Computed values

TASK gives monoclinic BaScAgSe3 (P21/m) a theoretical energy band gap of 1.46 eV. HSE06 predicts that cubic Rb2LiAsF6 (Fm-3m) (uniaxially strained by -1.2% along [001]) (remark: doubtful) has an effective mass of electrons of 1.38 m0. PBEsol predicts that monoclinic BaSr3Sc2O6 (C2) has a mass density of 5.016 g/cm3, a ⟨dNN⟩ of 2.233 Å, a unit-cell edge length a of 6.683 Å, a lattice constant b of 10.18 Å, a cell length c of 6.584 Å and a conventional-cell β of 119.9 °. HSEsol predicts that Ru3Co2 (I4/mmm) has an average DOS within approximately ±0.2 eV of the Fermi level of 0.619 states/eV per atom, a spin polarization around the Fermi energy of -12.01 % and a maximum site-projected spin moment of 2.155 μB.